Crystal	Functional	Remark	Result
surface reaction CCHCHCCHCO_ads → CHCCHCHC_ads + CO_ads over Rh(211)	harmonic transition-state theory on optB88-vdW//rev-vdW-DF2	the same calculation in rev-vdW-DF2 missed its lab check on barriers	log10 of the forward rate constant in s⁻¹ (200 °C) 7.0; log10 of the forward rate constant in s⁻¹ (300 °C) 8.2; log10 of the forward rate constant in s⁻¹ (400 °C) 9.0; log10 of the backward rate constant in s⁻¹ (300 °C, per site at unit coverages) 0.0
adsorbed SiBr + adsorbed H → adsorbed HBr + adsorbed Si over Mo(321)	harmonic transition-state theory on r²SCAN+rVV10//rev-vdW-DF2	the same calculation in rev-vdW-DF2 missed its lab check on barriers; probably too high; only an estimate, as no saddle converged	log10 of the forward rate constant in s⁻¹ (200 °C, per site at unit coverages) -9.4; log10 of the forward rate constant in s⁻¹ (300 °C, per site at unit coverages) -5.2; log10 of the forward rate constant in s⁻¹ (400 °C, per site at unit coverages) -2.3; log10 of the backward rate constant in s⁻¹ (300 °C, per site at unit coverages) -0.1
the reaction Ru(C2H5)Cp(CO)2* → Ru(CH3CH)Cp(CO)2* + H* on Ru(10-11)	harmonic transition-state theory on r²SCAN+rVV10//rev-vdW-DF2	the same calculation in rev-vdW-DF2 missed its lab check on barriers	log10 of the forward rate constant in s⁻¹ (200 °C) 10.8; log10 of the forward rate constant in s⁻¹ (300 °C) 11.2; log10 of the forward rate constant in s⁻¹ (400 °C) 11.5; log10 of the backward rate constant in s⁻¹ (300 °C, per site at unit coverages) -3.9; log10 of the reaction probability per collision from the gas (300 °C) 0.0
surface step MoCl4* + H* ⟶ MoCl3* + HCl* on tetragonal MoSi2(112) terminated by Si	harmonic transition-state theory on rev-vdW-DF2	this method missed its lab check on barriers; the barrier may be too low, as DFT didn't follow the whole path	log10 of the forward rate constant in s⁻¹ (200 °C, per site at unit coverages) -1.9; log10 of the forward rate constant in s⁻¹ (300 °C, per site at unit coverages) 0.7; log10 of the forward rate constant in s⁻¹ (400 °C, per site at unit coverages) 2.6; log10 of the backward rate constant in s⁻¹ (300 °C, per site at unit coverages) -3.7
reaction TiCpCl2* → TiCpCl* + Cl* on Si-terminated C54-TiSi2(111)	harmonic transition-state theory on rev-vdW-DF2	this method missed its lab check on barriers	log10 of the forward rate constant in s⁻¹ (200 °C) 10.4; log10 of the forward rate constant in s⁻¹ (300 °C) 10.7; log10 of the forward rate constant in s⁻¹ (400 °C) 11.0; log10 of the backward rate constant in s⁻¹ (300 °C, per site at unit coverages) 10.2
surface reaction Co(CH3NC(CH3)NCH2)(ads) → Co(ads) + CH3NC(CH3)NCH2(ads) on CoAl(110), Al/Co-terminated	harmonic transition-state theory on r²SCAN+rVV10//rev-vdW-DF2	the same calculation in rev-vdW-DF2 missed its lab check on barriers; the energy of spin polarization is rev-vdW-DF2's; the program warned about an electronic state; may be too high, as its change with spin is borrowed; the slab's lower magnetic state isn't used	log10 of the forward rate constant in s⁻¹ (200 °C) 1.5; log10 of the forward rate constant in s⁻¹ (300 °C) 3.5; log10 of the forward rate constant in s⁻¹ (400 °C) 4.8; log10 of the backward rate constant in s⁻¹ (300 °C, per site at unit coverages) 7.0
Al(C2H5)F2(a) → AlF2(a) + C2H5(a), RhAl(110), Al/Rh termination	harmonic transition-state theory on optB88-vdW//rev-vdW-DF2	the same calculation in rev-vdW-DF2 missed its lab check on barriers	log10 of the forward rate constant in s⁻¹ (200 °C) 3.8; log10 of the forward rate constant in s⁻¹ (300 °C) 5.2; log10 of the forward rate constant in s⁻¹ (400 °C) 6.3; log10 of the backward rate constant in s⁻¹ (300 °C, per site at unit coverages) 6.3; log10 of the reaction probability per collision from the gas (300 °C) 0.0
reaction Mo((CH3)3CN)2(HN(CH3)2)(N(CH3)2)(NH)* → Mo((CH3)3CN)2(N(CH3)2)(NH)* + HN(CH3)2* on Mo/N-terminated β-Mo2N(001)	harmonic transition-state theory on rev-vdW-DF2	this method missed its lab check on barriers	log10 of the forward rate constant in s⁻¹ (200 °C) 12.3; log10 of the forward rate constant in s⁻¹ (300 °C) 12.5; log10 of the forward rate constant in s⁻¹ (400 °C) 12.6